Simulation summary

According to r2SCAN with semicore states, an In atom (bonded to 6 O at 2.07 to 2.35 Å) in a-InGaZnO₄ (melt-quench model no. 7, without defects) (remark: such values missed their lab check, which had only other elements; a learned potential made the glass) has a ¹¹⁵In quadrupolar coupling constant C_Q of -284 MHz.